First-principles data

optB86b-vdW on r2SCAN geometries run on trigonal Al3Ni2 (space group P-3m1), vacancy-mediated lanthanum diffusion, on the Al sublattice, in a pair with one Al vacancy (remark: not checked against measurements; activation energies built on it missed their lab check) finished: migration barrier (within the (001) plane) = 2.70 eV, upper bound on the migration barrier (in all three dimensions) = 3.37 eV, top of the highest hop in which the guest moves (above the lowest guest-vacancy pair) = 2.70 eV
r2SCAN ΔSCF on r2SCAN+rVV10 geometries run on α-cristobalite SiO2(101) with 4.9 single silanols per nm², N atom (in C7H12NOZr; bonded to 2 C and Zr) of the adsorbed product of the step O-Zr(C5H5)(NMe2)2* + H2O → O-Zr(C5H5)(NMe2)(OH)* + HNMe2 (earlier: ZrCp(NMe2)3 binds at O-H and loses NMe2 as HNMe2), coverage 0.61 per nm² (remark: not checked against measurements; the product may have lower forms) finished: core-level N 1s binding-energy shift (relative to N bonded to 2 C and Zr in gaseous ZrCp(NMe2)3, a mean over 3 such atoms) = 0.65 eV, initial-state part of the N 1s shift (relative to N bonded to 2 C and Zr in gaseous ZrCp(NMe2)3, a mean over 3 such atoms) = 1.14 eV, final-state (screening) part of the N 1s shift (relative to N bonded to 2 C and Zr in gaseous ZrCp(NMe2)3, a mean over 3 such atoms) = -0.49 eV
harmonic transition-state theory on optB88-vdW//rev-vdW-DF2 run on reaction CN* → C* + N* on Al/Cu-terminated θ-CuAl2(101) (remark: the same calculation in rev-vdW-DF2 missed its lab check on barriers; the saddle has no imaginary mode on a rigid slab; the surface itself rearranges) finished: log10 of the forward rate constant in s⁻¹ (200 °C) = -1.5, log10 of the forward rate constant in s⁻¹ (300 °C) = 0.9, log10 of the forward rate constant in s⁻¹ (400 °C) = 2.6
r2SCAN+rVV10 run on a regular Al-O bond near the interface of Al2SiO5 on GaN(0001), 1.4 Å into the amorphous Al2SiO5 from interface 1, the Ga face, (0001), of GaN against Al2SiO5, total charge 0, reaction: among the atoms of Al-O + HF, a step that breaks O-H, O-Al, O-Al, Al-F, Al-O and Al-F and forms O-H, Al-O, Al-F and Al-O (remark: one path at one site in one model; an end point may not be fully relaxed; the path dips below its end; not checked against measurements) finished: reaction energy (final less initial state) = 0.34 eV
HSE run on N dangling bond bonded to three Ga, close to the interface of Si3N4 on polar GaN faces, distance from interface 2 1.1 Å, within GaN, (000-1) N-face in contact with Si3N4 (remark: one site in one model; this method failed its lab check on Si and SiC) finished: transition level above valence band of GaN (0/-1) = 1.41 eV
CCSD(T)//ωB97X-D3(BJ) run on SnF3(NH3) + F⁺ + 2e⁻ channel in the electron ionization of gas-phase SnF4(NH3) (remark: not checked against measurements) finished: thermochemical threshold energy at 0 K = 22.26 eV
HSE run on β-gallium oxide (space group C2/m), potassium at the gallium position (K_{Ga}), octahedral Ga site, -2 charge state finished: distance from K to O (the nearest O) = 2.29 Å, stretching force constant between K and O (the nearest O) = 6.7 eV/Å², distance from K to O (the 2nd to 3rd nearest O) = 2.36 Å, stretching force constant between K and O (the 2nd to 3rd nearest O) = 5.1 eV/Å², distance from K to O (the 4th to 5th nearest O) = 2.44 Å, stretching force constant between K and O (the 4th to 5th nearest O) = 3.4 eV/Å²
LAK on r2SCAN+rVV10 geometries run on Mo-site-doped 2H-MoS2 (P63/mmc) with an atomic ratio Sn/(Mo + Sn) of 4.17% (7.7×10²⁰ cm⁻³), 3D bulk layered phase, charge-neutral ordered dopants, undoped r2SCAN+rVV10 cell, mm2 dopant site, no spin-orbit (remark: not checked against measurements; another form is close in energy, and other methods may prefer it) finished: energy of the conduction valley at K relative to the band edge (undoped host) = 0.039 eV, change on doping in the energy of the conduction valley at K relative to the band edge = 0.058 eV
GGA-PBEsol run on cubic BAs (space group F-43m), Hf migration by the interstitial mechanism, path: the lowest for long-range travel, charge +2 (remark: not checked against measurements) finished: lowest principal value of the saddle's elastic dipole less the ground state's orientation average (positive if it expands the crystal) = -19.6 eV, middle principal value of the saddle's elastic dipole less the ground state's orientation average (positive if it expands the crystal) = -0.8 eV, highest principal value of the saddle's elastic dipole less the ground state's orientation average (positive if it expands the crystal) = 28.3 eV
HSE06-D3(BJ)//r2SCAN+rVV10 run on 2×1-reconstructed clean Si(001), reaction BH3(g) → BH2* + H* (dissociative adsorption; BH2 goes to the Ge atom and H to the Si atom) at neighbouring atoms of two dimers in one row (bare Si and bare Ge), 2.36 nm² surface cell (remark: r2SCAN+rVV10 missed its lab check on barriers; a higher saddle may lie on the way; the saddle covers only a later part of the step; the saddle covers only part of the step) finished: reverse barrier = 0.34 eV
harmonic transition-state theory on r2SCAN+rVV10//rev-vdW-DF2 run on reaction Ni(dmap)2* → Ni(CH3N(CH3)CH2C(CH3)O)(dmap)* + H* on Ni(111), dmap: 1-dimethylamino-2-propoxide (remark: the same calculation in rev-vdW-DF2 missed its lab check on barriers) finished: log10 of the forward rate constant in s⁻¹ (200 °C) = 4.7, log10 of the forward rate constant in s⁻¹ (300 °C) = 6.4, log10 of the forward rate constant in s⁻¹ (400 °C) = 7.7, log10 of the backward rate constant in s⁻¹ (300 °C, per site at unit coverages) = 3.2, log10 of the reaction probability per collision from the gas (300 °C) = 0.0
HSE run on wurtzite gallium nitride, calcium–phosphorus defect pair (Ca_{Ga}–P_{N}), charge 0, spin 1/2, about C3v symmetry, nucleus: Ga with 4 N at 1.94 to 1.95 Å, 4.48 Å from the atom with the most spin, mean of 6 alike finished: quadrupole coupling eQVzz/h of ⁶⁹Ga = 3.36 MHz, field-gradient asymmetry η = 0.15, net spin on the atom (in its Voronoi cell) = 0.001 electrons, net p spin on the atom (in its PAW sphere) = 0.001 electrons, net d spin on the atom (in its PAW sphere) = 0.001 electrons
r²SCAN run on non-crystalline In–Ga–Zn oxide with [In]:[Ga]:[Zn] = 1:1:2, O atom (bonded to 4 Zn; 2.79 Å from the defect) at an O vacancy with one H 3.1 Å away (charge -1; as H on metal; the missing O was bonded to 1 In, 1 Ga and 2 Zn; the metals nearest to the vacant site are In at 1.7 Å, In at 2.1 Å, Zn at 2.2 Å, Ga at 2.7 Å and Zn at 3.2 Å) (remark: not checked against measurements; a learned potential made the glass; metals trap two of the electrons, and in HSE06 such forms are almost never as stable as charge +1; includes a lasting rearrangement of the glass; without the cell's charged background, about 0.2 eV higher per unit of positive charge; with the core hole its sign may differ) finished: initial-state O 1s binding-energy shift (relative to its element's mean in the defect-free film) = 0.05 eV, initial-state O 1s binding-energy shift (relative to the same atom without the defect) = -0.21 eV
ωB97M-V/SMD//B3LYP-D4 with no outer waters run on ligand substitution [Zr(OH)2(H2O)6]²⁺ + C3H6O3 ⇄ [Zr(C3H4O3)(H2O)6]²⁺ + 2 H2O in aqueous medium, ligand, in any protonation state: L-lactate (remark: not checked against measurements, and ωB97M-V/SMD's mean absolute error on binding constants is 9.3 log units) finished: log10 of the equilibrium constant at 25 °C = 6.0, standard Gibbs energy of reaction at 25 °C = -34.4 kJ/mol
HISS run on monoclinic hafnium oxide, nitrogen–nitrogen defect pair (N_{O}–N_{O}), 3-fold Hf-coordinated O site (mean distance 2.08 Å) and 3-fold Hf-coordinated O site (mean distance 2.08 Å), total magnetic moment 1 μB for q = +1 and 0 μB for q = 0 (remark: it has rearranged away from the named sites; one charge is never the lowest (negative U); such values missed their lab check) finished: vertical emission energy if radiative (electron capture at charge +1) = 1.71 eV, vertical photoionization energy (electron release from charge 0) = 4.59 eV
RPBE on rescaled rev-vdW-DF2 geometries run on Ga_Ti in Ti5Si3(0001) (Si/Ti-terminated, site depth 1.1 Å) (remark: the same calculation in rev-vdW-DF2 missed its lab check on pure metals) finished: substitution energy (Ga taken from gaseous GaH3 minus 3/2 H2, Ti returned to solid Ti) = 0.36 eV
ωB97M-V/SMD//B3LYP-D4 run on the aqueous cleavage of the Si-H bond of SiH(GeH3)2-H (a cluster model of SiGe) by NH2O⁻, 3 further explicit waters, etchant at 1 mol/L, associative path (remark: this method missed its lab check) finished: electronic energy of the reactant complex relative to the separated reactants = -29.9 kJ/mol, electronic energy of the intermediate relative to the separated reactants (adduct) = -52.0 kJ/mol, electronic energy of the second transition state relative to the separated reactants (Si-H breaks and 2 H transfers) = 24.2 kJ/mol, electronic energy of the product complex relative to the separated reactants = -94.9 kJ/mol
r2SCAN+rVV10 run on single Bi atom adsorbed at an A-type, square-microfaceted step of Cu(111) finished: energy at the step's foot relative to the terrace = -0.861 eV
HSE run on rutile (titanium dioxide), rhodium at the titanium position (Rh_{Ti}), charge 0, spin 1/2, about C2h symmetry, nucleus: Ti with 6 O at 1.92 to 1.99 Å, 3.58 Å from the atom with the most spin, mean of 4 alike (remark: hardly checked against measurements for such a metal) finished: isotropic ⁴⁷Ti hyperfine coupling a = 0.66 MHz, axial ⁴⁷Ti hyperfine coupling b (A∥ = a + 2b) = -0.05 MHz
r2SCAN+rVV10 run on otherwise H-covered 3C-SiC(001)-2×1, reaction Al(CH3)3(g) → Al(CH3)2* + CH3* (dissociative adsorption) at the two atoms of one dimer (bare Si and bare Si), 1.52 nm² cell finished: zero-point correction to the adsorption energy before reaction = 0.08 eV, zero-point correction to the reaction energy (from the separated reactants to the product) = 0.09 eV
dielectric-dependent r2SCAN hybrid on r2SCAN geometries run on cubic gallium arsenide (space group F-43m), V_As at the Ga core of the full 60° dislocation, Burgers vector 1/2⟨110⟩, line along ⟨110⟩, glide plane (111), core structure: glide set, with a 5/7 ring and a single period, one defect per 16.0 Å of line (remark: the same calculation in r2SCAN missed its lab check in Si; includes the potential of a charged line, which depends on the cell) finished: binding energy to the dislocation (positive if they attract, Fermi level at mid-gap, charge -1 at the core and +1 in the bulk) = 2.04 eV
RPBE on rescaled r2SCAN geometries run on orthorhombic hafnium disilicide (space group Cmcm), substrate-free layer, 3.16 nm thick, parallel to the (010) plane, 21 atomic layers, Si termination top and bottom, bulk-truncated d_12(Si–Hf) = 2.10 Å (remark: not checked against measurements) finished: excess energy over the bulk crystal (0 K, surplus atoms referred to diamond Si) = 0.105 eV/atom, excess energy per nominal surface area (0 K, surplus atoms referred to diamond Si) = 1.61 J/m²
HSE run on rutile tin dioxide, rhenium dopant on a tin site, ground-state configuration in each charge state (remark: the supercell may bias an open shell's anisotropy; not checked against measurements) finished: change in formation energy at a hydrostatic volume change of -1.5% (charge +2, Fermi level at the valence band top) = -93 meV, change in formation energy at a hydrostatic volume change of +1.5% (charge +2, Fermi level at the valence band top) = 85 meV, change in formation energy at -2% biaxial strain in the (001) plane (charge +2, Fermi level at the valence band top) = -237 meV, change in formation energy at +2% biaxial strain in the (001) plane (charge +2, Fermi level at the valence band top) = 167 meV, change in formation energy at -1% strain under uniaxial stress along [100] (charge +2, Fermi level at the valence band top) = -27 meV, change in formation energy at +1% strain under uniaxial stress along [100] (charge +2, Fermi level at the valence band top) = 18 meV
DD-r2SCAN + one-dimensional multiphonon theory with HSE06 coupling run on wurtzite zinc oxide, iridium at the zinc position (Ir_{Zn}), overall spin moment 2 μB when the defect charge is +1, 3 μB when it is 0 (remark: a lower electronic state was found; one vibration describes it poorly; from an extrapolated curve; other routes probably dominate; such values missed their lab check badly, and real capture can be far faster) finished: direct multiphonon capture cross-section at 300 K (electron capture at charge +1) = 2.8e-21 cm², direct multiphonon capture cross-section at 300 K (hole capture at charge 0) = 4.5e-24 cm²